Calculated properties

r²SCAN+rVV10 predicts that the reaction [C6H4N3]* + HfCp(NMe2)3 → NMe2* + [C6H4N3]Hf(C5H5)(NMe2)2 (HfCp(NMe2)3 = (cyclopentadienyl)tris(dimethylamido)hafnium) at a full inhibitor layer of benzotriazole (bound by benzotriazole + NH2* → C6H4N3* + NH3; 3.4 per nm²), less one molecule per cell, on amorphous Si₃N₄ film surface with NH₂ and NH site densities of 4.3 and 4.3 nm⁻², respectively (1.16 nm² periodic slab model) (remark: not checked against measurements; its edge-sharing tetrahedra may be unusually reactive; one patch of a glass that a learned potential made; the slab has a lower form) has a transition-state energy relative to the separated reactants of 1.40 eV, an E_a from the adsorbed state of 2.39 eV, a ΔE, separated reactants → adsorbed products of -1.83 eV and a reaction energy to the fully separated products, referenced to the separated reactants of -0.74 eV.

optB88-vdW//r²SCAN+rVV10 gives the reaction [C4H9S]* + MoO2Cl2 → Cl* + [C4H9S]MoO2Cl at a full inhibitor layer of butanethiol (bound by BuSH → C4H9S* + ½ H2; 6.1 per nm²) on bare Cu(111) surface (1.48 nm² periodic slab model) (remark: not checked against measurements; a lower path may exist; from a constrained structure, not a true saddle) a transition-state energy relative to the separated reactants of 1.68 eV and an E_a from the adsorbed state of 2.33 eV.